First-principles data

According to HSE06, on the structure from r²SCAN+U, of the electrons alone, at long wavelengths, GaVO4 in C2/m has a HSE06 refractive index of 2.156 and a birefringence Δn calculated with HSE06 of 0.275.

At the linear response in PBEsol level, the titanium niobium oxide TiNb4O5 in P4/mmm, No. 123 shows a total EPC strength of 0.40.